Calculated properties

formula & symmetry & case & theory & remark & result \\
\hline
PtNiAgAl3 & P3m1 & (11-20) surface, 7.2 Å film & DFT-PBEsol & doubtful & mean density of states in a window of roughly ±0.2 eV centred on EF 0.448 states/eV per atom \\
(11-20)-oriented ZnV4GeC2 surface & No. 187 & d_slab = 7.3 Å & r2SCAN+rVV10 & - & mean density of states in a window of roughly ±0.2 eV centred on EF 0.760 states/eV per atom \\
(100)-oriented PdCo2Ti2 surface & No. 127 & d_slab = 10.1 Å & r2SCAN+rVV10 & - & mean density of states in a window of roughly ±0.2 eV centred on EF 0.952 states/eV per atom \\
Zr3RhN & - & (110) film, about 9 Å thick (on the ordered crystal's own axes) & MS0 & - & mean density of states in a window of roughly ±0.2 eV centred on EF 0.798 states/eV per atom \\
(11-20)-oriented ordered Ba0.5Sr0.5AgZn surface & No. 164 & d_slab = 6.9 Å & hybrid DFT (HSE06) & doubtful & mean density of states in a window of roughly ±0.2 eV centred on EF 0.538 states/eV per atom \\
InRh2Ta2 & - & (001) slab, ≈8-Å-thick layer with the outermost Ta substituted by V, indices in the ordered crystal's lattice basis & DFT (LDA) & - & mean density of states in a window of roughly ±0.2 eV centred on EF 1.550 states/eV per atom; spin polarisation near the Fermi level 62.92 %; highest spin magnetic moment among all atomic sites 2.008 μ_B \\
(111)-oriented L12 Rh3Ti surface & - & d_slab = 8.8 Å & DFT-PBEsol & - & mean density of states in a window of roughly ±0.2 eV centred on EF 1.007 states/eV per atom \\
(100)-oriented Zn2CuAu surface & No. 59 & d_slab = 6.6 Å & r2SCAN+D3(BJ)-ATM & doubtful & mean density of states in a window of roughly ±0.2 eV centred on EF 0.353 states/eV per atom \\
ordered Mg1.5Zn1.5La & No. 160 & - & WC & - & mean density of states in a window of roughly ±0.2 eV centred on EF 0.490 states/eV per atom \\
(001)-oriented Sn6Cu3Co surface & No. 14 & d_slab = 18.2 Å & DFT (LDA) & - & mean density of states in a window of roughly ±0.2 eV centred on EF 0.477 states/eV per atom \\
In3Rh2 & No. 164 & - & DFT (LDA) & - & mean density of states in a window of roughly ±0.2 eV centred on EF 0.652 states/eV per atom \\
(100)-oriented GaFe2Mn surface & No. 71 & d_slab = 8.8 Å & hybrid DFT (HSE06) & - & mean density of states in a window of roughly ±0.2 eV centred on EF 0.290 states/eV per atom; spin polarisation near the Fermi level -16.39 %; highest spin magnetic moment among all atomic sites 4.279 μ_B \\
(100)-oriented NiFeCaAs2 surface & No. 119 & d_slab = 6.0 Å & DFT-PBEsol & not the ground state & mean density of states in a window of roughly ±0.2 eV centred on EF 0.734 states/eV per atom; spin polarisation near the Fermi level -15.04 %; highest spin magnetic moment among all atomic sites 1.777 μ_B \\
Ir3Pt & R-3m & (11-20) surface, 4.1 Å film & DFT (r2SCAN) & - & mean density of states in a window of roughly ±0.2 eV centred on EF 1.942 states/eV per atom \\
NbMo4 & I4/m & - & r2SCAN-L & - & mean density of states in a window of roughly ±0.2 eV centred on EF 0.533 states/eV per atom \\
(110)-oriented TaSe4 surface & No. 124 & d_slab = 8.3 Å & DFT (r2SCAN) & doubtful & mean density of states in a window of roughly ±0.2 eV centred on EF 0.333 states/eV per atom \\
(11-20)-oriented Al3Cu surface & No. 166 & d_slab = 7.0 Å & optB86b-vdW & - & mean density of states in a window of roughly ±0.2 eV centred on EF 0.354 states/eV per atom \\
(11-20)-oriented PdTe surface & No. 160 & d_slab = 11.0 Å & DFT (r2SCAN) & - & mean density of states in a window of roughly ±0.2 eV centred on EF 0.418 states/eV per atom \\
Ga2Au2ScY & - & (11-20) slab, roughly 9 angstroms thick & HISS+SOC & - & mean density of states in a window of roughly ±0.2 eV centred on EF 0.356 states/eV per atom \\
ordered In0.6Ga0.4Te & No. 12 & - & EV93 & - & mean density of states in a window of roughly ±0.2 eV centred on EF 0.391 states/eV per atom \\
(110)-oriented CuNiHfMg surface & No. 216 & d_slab = 4.4 Å & DFT-PBEsol & - & mean density of states in a window of roughly ±0.2 eV centred on EF 0.858 states/eV per atom \\
BiCa2S & No. 166 & - & DFT (LDA) & - & mean density of states in a window of roughly ±0.2 eV centred on EF 0.332 states/eV per atom; average Fermi velocity 6.075 10⁵ m/s \\
AgAuMg2 & - & (110) slab, ~9 Å thick, outermost Ag replaced by Pd & TM & doubtful & mean density of states in a window of roughly ±0.2 eV centred on EF 0.399 states/eV per atom \\
HfAuAg & - & (110) film, about 8 Å thick & HISS & - & mean density of states in a window of roughly ±0.2 eV centred on EF 0.383 states/eV per atom \\